First-principles data

Q: What does DD-PBE0 on HSE06 geometries give for a defect pair of a substitutional Ga impurity at the Zr site and a substitutional N impurity at the O site in monoclinic ZrO<sub>2</sub> in P2<sub>1</sub>/c (charge -1, spin 1/2, on the O site with 3 Zr at a mean 2.09 Å, about C1 symmetry, nucleus: Zr with 6 O at 2.04 to 2.27 Å and 1 N at 2.20 Å, 2.2 Å from the atom with the most spin) (remark: this charge is never the stable one; the isotropic part is numerically unsure by about 3 MHz; the isotropic part lacks core polarization)?
A: The a<sub>iso</sub>(⁹¹Zr) is 14.9 MHz.